Sr₃CoN₃ [P6₃/m] was studied in r2SCAN meta-GGA, where its bulk modulus B equals 62 GPa.
MgPt₄In [I4/mmm] was studied in GGA-PBEsol, where its bulk modulus B equals 194 GPa.
Within r2SCAN meta-GGA, Hf₆W₃Mo₂Re₆Zn [C2] is found to have a bulk modulus B of 237 GPa.
TaZnGa₂ [Cmmm] was studied in GGA-PBEsol, where its bulk modulus B equals 141 GPa.
Ir₂BeSi [Fm3̄m] was studied in r2SCAN meta-GGA, where its bulk modulus B equals 296 GPa.
Within r2SCAN meta-GGA, Rb₂MgBr₂Cl₂ [I4/mmm] is found to have a bulk modulus B of 20 GPa.
Y₃VO₆ [R3̄] was studied in r²SCAN+U, where its bulk modulus B equals 159 GPa.
La₃Ga₃Ir₂O₁₂ [Ia3̄d] was studied in r2SCAN meta-GGA, where its bulk modulus B equals 166 GPa.